harmonic transition-state theory on r2SCAN+rVV10//rev-vdW-DF2 run on elementary step CH2CH* + O* → CH2C* + OH* on Ni(111) (remark: the same calculation in rev-vdW-DF2 missed its lab check on barriers) finished: log10(kf/s⁻¹) at 200 °C, per site at unit coverages = 2.9, log10(kf/s⁻¹) at 300 °C, per site at unit coverages = 4.8, log10(kf/s⁻¹) at 400 °C, per site at unit coverages = 6.1, log10 of the reverse reaction rate per site in s⁻¹ at unit coverages and 300 °C = 2.6
rev-vdW-DF2 run on hydroxylated α-cristobalite SiO2(101) (single silanols, 4.9 OH/nm²), band of the O-H stretch of hydrogen-bonded OH bonded to Si (the lower in wavenumber of 2 such; one mode per cell) at the reacting site after the step O-H* + SiPh(OMe)3 → O-SiPh(OMe)2* + MeOH, 1.6 nm² cell (remark: the product may have lower forms) finished: d_avg of the bonds involved in the stretching mode = 0.996 Å
B2GP-PLYP-D3(BJ)//ωB97X-D3(BJ) run on dissociative electron attachment to gas-phase TaCl4I yielding I⁻ and TaCl4 (remark: not checked against measurements) finished: 0 K thermochemical threshold energy = -0.51 eV
RPBE//rev-vdW-DF2 run on C2 adsorbed on the Si-terminated (112) surface of tetragonal MoSi2 (remark: the same calculation in rev-vdW-DF2 missed its lab check) finished: energy of formation from CH4(g) and H2(g) = 4.60 eV
rev-vdW-DF2 run on reaction Al(Me-amd)* → Al* + Me-amd* on Rh(111), Me-amd: N,N'-dimethylacetamidinate finished: breaking Al-N bond distance at the TS = 2.55 Å, imaginary frequency of the transition state (magnitude, rigid slab) = 131 cm⁻¹, q_Bader(ads) at the TS = 0.84 e, ZPVE correction to the forward barrier height = 0.00 eV
CCSD(T)//ωB97X-D3(BJ) run on gas-phase ion-pair formation e⁻ + TiEtCl → TiEt⁺ (rearranged) + Cl⁻ + e⁻ (remark: not checked against measurements) finished: 0 K thermochemical threshold energy = 7.61 eV
ωB97M-V/SMD//B3LYP-D4 run on oxidation of Si(GeH3)2(OH)–GeH3 (SiGe model cluster) at the Si–Ge bond by CH3COOOH(aq), 3 further explicit waters, etchant at 1 mol/L, multistep oxidation (remark: this method missed its lab check; ωB97M-V's barriers for Ge and SiGe are far above those from measured etch rates) finished: gas-phase ΔEel part of the activation Gibbs energy at 25 °C = 18.9 kJ/mol, implicit solvation term in ΔG‡ (25 °C) = 4.5 kJ/mol, zero-point correction to the Gibbs free energy barrier at 25 °C = 3.9 kJ/mol, ΔH‡_thermal (25 °C, excl. ZPE) = -2.5 kJ/mol, -TΔS term in the Gibbs free energy barrier at 25 °C = 63.1 kJ/mol
PBE0-D3(BJ) run on gas-phase reaction GaH2(NMe2) → GaH3 + MeN=CH2 (remark: not checked against measurements) finished: enthalpy of activation, ΔH‡, at T = 298 K for one step = 158.4 kJ/mol, molar entropy of activation for one step at 298 K and 1 bar = 4 J/(mol K)
r2SCAN on HSE06 geometries run on c-silicon, (V_{Si} + In_{Si}) complex, charge 0, spin 1/2, about C2h symmetry, nucleus: Si with 3 Si at 2.34 to 2.39 Å and 1 In at 2.86 Å, 3.81 Å from the atom with the most spin, mean of 4 alike (remark: sensitive to the k-mesh) finished: spin-up minus spin-down electron count in the atom's Voronoi cell = 0.053 electrons
r2SCAN+rVV10 run on chlorine-terminated rutile TiO2 (110) facet with 2.6 bridging and 2.6 singly coordinated Cl per nm², etch step *TiCl2 + *O + HF(g) + HF(g) → *TiCl2-F + *O-H + HF(g) (HF splitting its H-F bond over TiCl2 and O, with a second HF as the proton's relay), at a site where one Ti atom starts bonded to O at 1.83, O at 1.84, O at 1.96, O at 2.01, Cl at 2.47, Cl at 2.50 Å, 1.15 nm² cell (remark: not checked against measurements; includes the strain of a crowded layer; sensitive to the slab's thickness) finished: total binding energy of the two co-adsorbed molecules before reaction (negative if bound) = -1.98 eV
r2SCAN+rVV10 run on amorphous Si2N2O with 1.7 NH2, 3.4 OH and 3.4 NH per nm², surface N atom (bonded to 3 Si; 2.8 Å below the surface's top heavy atom; one of 6 alike) (remark: one small patch, and a learned potential made the glass; the surface is metastable, as it has a lower form) finished: shortest N–Si bond = 1.69 Å, d_max(N–Si) = 1.77 Å
ωB97M-V without VV10//ωB97X-D3(BJ) run on gaseous Ga(NEtMe)3, name: tris(ethylmethylamido)gallium finished: permanent dipole moment = 0.27 D
PBEsol run on polar o-ZrO2 with 3.12% of the cations replaced by Sr and 1.56% of the O sites left vacant as compensation, (001) film at 0% biaxial strain, one quasi-random Zr31SrO63 cell, uniform polarization reversal with the polar and spacer layers swapping roles (remark: not checked against measurements) finished: switching barrier Eb = 44.9 meV per formula unit, energy difference between the reversed and initial states at fixed dopant positions = 20.5 meV per formula unit, Psp (half the switching charge along c) = 49.5 μC cm⁻²
ωB97M-V without VV10//ωB97X-D3(BJ) run on gaseous Mo(O)MeCl, name: chloro(methyl)oxomolybdenum finished: permanent dipole moment = 1.62 D
transition-state theory on CCSD(T)//PBE0-D3(BJ) run on gas-phase reaction SiH2I2 → SiI2 + H2 (remark: not checked against measurements) finished: log10 k_uni (s⁻¹) in the high-pressure limit at 200 °C = -15.7, log10 k_uni (s⁻¹) in the high-pressure limit at 300 °C = -10.5, log10 k_uni (s⁻¹) in the high-pressure limit at 400 °C = -6.9
HSE06 on r2SCAN geometries run on non-crystalline In–Ga–Zn oxide with [In]:[Ga]:[Zn] = 5:1:6, Zn atom (neighbours O at 1.87, 1.88 and 1.92 Å; nearest metal Zn at 3.03 Å; 2.02 Å from the defect) at an O vacancy (charge +1; the missing O was bonded to 1 In, 1 Ga and 2 Zn; nearest metals Ga at 1.7 Å, Zn at 1.8 Å, Zn at 2.0 Å, In at 2.6 Å and Zn at 3.3 Å) (remark: not checked against measurements; a learned potential made the glass; the isotropic part lacks core polarization; this form is never the stable one in HSE06) finished: isotropic ⁶⁷Zn hyperfine coupling constant = 14.3 MHz, smallest-magnitude principal value of the ⁶⁷Zn hyperfine tensor = 10.1 MHz, ⁶⁷Zn hyperfine tensor eigenvalue of second-largest magnitude = 11.1 MHz, largest-magnitude principal value of the ⁶⁷Zn hyperfine tensor = 21.7 MHz